DFT results

With r²SCAN molecular dynamics, we obtain for one impact of a neutral 25 eV He atom on reorganized amorphous Si₃N₄ network with fluorine and NH present (normal incidence, b(H) = 1.77 Å and b(N) = 1.30 Å, with H 0.7 Å above the top and N at it, Ts = 0 K) (remark: one trajectory, not a mean; a learned potential made the glass) a total kinetic energy of the atoms remaining at the end of the 132 fs trajectory of 5.27 eV, an end-of-run PE gain (after 132 fs) of 4.74 eV and a total energy absorbed by the damping that represents the bulk at the final time of 132 fs of 1.39 eV.

With r²SCAN molecular dynamics, we obtain for one impact of a neutral 50 eV Ar atom on single free layer of graphene (impact along the surface normal, aimed at 0.1 Å from the centre of the broadest gap between the top-lying atoms, b = 1.32 Å and b = 1.36 Å relative to two top C atoms, slab at 0 K) (remark: one trajectory, not a mean) a total kinetic energy of the atoms remaining at the end of the 254 fs trajectory of 20.48 eV, an end-of-run PE gain (after 254 fs) of 17.32 eV and a total energy absorbed by the damping that represents the bulk at the final time of 254 fs of 10.22 eV.

With r²SCAN molecular dynamics, we obtain for one impact of a neutral 25 eV Ar atom on (2×1)-reconstructed Si₀.₅Ge₀.₅(100) surface with every dimer atom capped by a single H (perpendicular incidence, target point 0.1 Å from the highest Si, line 0.50 Å from H lying 1.4 Å above the top and 0.10 Å from Si lying at the top, substrate at 0 K) (remark: one trajectory, not a mean) a total kinetic energy of the atoms remaining at the end of the 465 fs trajectory of 5.30 eV, an end-of-run PE gain (after 465 fs) of 11.43 eV and a total energy absorbed by the damping that represents the bulk at the final time of 465 fs of 7.37 eV.

Calculations on one impact of a neutral 50 eV Kr atom on (2×1)-reconstructed silicon (100) surface with one chlorine atom bonded to each dimer atom (normal incidence, impact parameter 1.91 Å to Si (1.2 Å below the top) and 0.14 Å to another Si (2.5 Å below the top), slab at 0 K) with r²SCAN molecular dynamics (remark: the slab is thin for this impact; one trajectory, not a mean) yield a total kinetic energy of the atoms remaining at the end of the 808 fs trajectory of 3.81 eV, an end-of-run PE gain (after 808 fs) of 12.58 eV and a total energy absorbed by the damping that represents the bulk at the final time of 808 fs of 16.39 eV.